| formula | space group | method | remark | calculated minimum direct gap minus fundamental gap from G0W0, excluding exciton binding [eV] |
|---|---|---|---|---|
| Bi2BaO4 | #12 | G0W0@r²SCAN | - | 0.02 |
| orthorhombic Y2TiO5 | Pnma | G0W0@r²SCAN | - | 0.18 |
| DySCl | P21/c | G0W0@r²SCAN | 4f levels left out | 0.08 |
| wolframite-type magnesium tungstate | #13 | G0W0@r²SCAN | - | 0.03 |
| ZnCN2 | I-42d | G0W0@r²SCAN | - | 0.43 |
| WBiBaKO6 | #216 | G0W0@r²SCAN | - | 0.00 |
| Ba(C2H2O4)(C2O4)·2H2O | C2/c | G0W0@r²SCAN | - | 0.04 |
| monoclinic wolframite scandium niobate | - | G0W0@r²SCAN | - | 0.02 |
| Mg4ZnO5 | C2/m | G0W0@r²SCAN | - | 0.54 |
| Mg3NF3 | #221 | G0W0@r²SCAN | - | 0.00 |
| Al2BaSb2O7 | #155 | G0W0@r²SCAN | - | 0.25 |
| brownmillerite barium indate | - | G0W0@r²SCAN | - | 0.00 |